{"formula": "pristine TiN(100)", "case": "trihydrido(trimethylamine)aluminium adsorbed on a full inhibitor layer of aniline (bound by aniline → C6H6N* + ½ H2; 4.5 per nm²), supercell area of 1.78 nm²", "xc": "r2SCAN+rVV10", "remark": "not checked against measurements; its electronic state is in doubt", "molecular ΔE_ads (negative for binding) [eV]": -0.34}
{"formula": "Ru(0001), with a quarter layer of O in hcp hollows (2×2)", "case": "tetrakis(tert-butoxo)hafnium adsorbed, 1.76 nm² cell", "xc": "r2SCAN+rVV10", "remark": "not checked against measurements; includes a rearrangement of the surface", "molecular ΔE_ads (negative for binding) [eV]": -2.30}